Task: estimate the HSE06@PBE result for the (001) surface of MgHf2O5 [Cmcm] (10.4 Å film).
Answer: VBM depth below vacuum 6.66 eV

Q: What does vdW-DF3-opt1 give for a tellurium-for-selenium substitution in a sheet of Mg2SeI2 (1 out of 9)?
A: The VBM depth below vacuum is 6.30 eV.

Q: What does HISS give for an atomically thin sheet of zirconium titanium selenide Zr3TiSe8 [R-3m] (1-layer-thick film) (remark: doubtful: this k-mesh is coarse for a metal)?
A: The VBM depth below vacuum is 6.32 eV.

Task: estimate the DFT-HSE06 result for Cd3Hg2SeTe4 (100) [Imm2] (4.6 Å slab).
Answer: VBM depth below vacuum 5.69 eV

Q: What does HSE06+D3(BJ) give for a sheet of Pt2Se3Te [Pm] (1 layer) (remark: doubtful: this k-mesh is coarse for a metal)?
A: The VBM depth below vacuum is 5.37 eV.

Task: estimate the DFT-HSE06 result for the (010) surface plane of calcium silver antimonide CaAgSb [Pnma] (6.8 Å slab).
Answer: VBM depth below vacuum 4.41 eV

Q: What does HSEsol give for MgSO4 (100) [I-4] (13.1 Å slab)?
A: The VBM depth below vacuum is 9.48 eV.

Q: What does DFT-PBEsol give for Al2CS (110) [I-42d] (5.3 Å slab)?
A: The VBM depth below vacuum is 5.16 eV.

Q: What does DFT-PBEsol give for the (110) surface of PdTl2F6 [Fm-3m] (9.0 Å film)?
A: The VBM depth below vacuum is 7.27 eV.

Q: What does HLE16 give for an atomically thin sheet of α-MgCl2 (4 layers thick)?
A: The VBM depth below vacuum is 10.04 eV.

Q: What does DFT-HSE06 give for a tellurium-for-selenium substitution (site 1 of 2) in a sheet of Sb2Se3 (1 out of 18) (remark: doubtful: the result may have an error that comes from the set-up or the analysis)?
A: The VBM depth below vacuum is 5.35 eV.

Q: What does DFT-r2SCAN give for Fr5Br4I (100) [Immm] (10.5 Å slab)?
A: The VBM depth below vacuum is 5.27 eV.

Task: estimate the TM result for the (11-20) surface of KTaO3 [R-3] (10.9 Å film).
Answer: VBM depth below vacuum 6.31 eV

Q: What does DFT (LDA) give for an atomically thin sheet of titanium chloride TiCl2 [Fmm2] (2 layers thick)?
A: The VBM depth below vacuum is 4.42 eV.

Task: estimate the DFT-PBEsol result for the (001) surface of CsTiTe2 [C2/c] (11.8 Å film).
Answer: VBM depth below vacuum 3.98 eV

Q: What does DFT (LDA) give for a sheet of SbGaSe2Te (remark: doubtful)?
A: The VBM depth below vacuum is 5.58 eV.